W3NbS8 (P-6m2) was studied in DFT-LDA, where its density of states N(E) averaged over approximately EF ± 0.4 eV equals 0.188 states/eV per atom.

Within SCAN, Ge2Pb5C5 (P3m1) (at 1 GPa) is found to have a density of states N(E) averaged over approximately EF ± 0.4 eV of 0.303 states/eV per atom.

Within r²SCAN+D3(BJ), SnPtS2Se2 (P3m1) (+1.2% uniaxial strain along [1-100]) is found to have an E_strain of 1.297 meV per atom and an applied uniaxial stress (σ > 0 for tension) of 1.563 GPa.

Within MACE-MPA-0 (machine-learned potential), CaZnO2 (Cmmm) is found to have a shear modulus (VRH average) of 15.31 GPa, an aggregate Young's modulus Y (VRH) of 43.28 GPa, a ν (Hill average) of 0.413, a longitudinal sound speed in the polycrystalline material of 5.339 km/s, a speed of sound (shear waves, polycrystal) of 2.052 km/s and a Debye temperature from elastic constants of 276.8 K.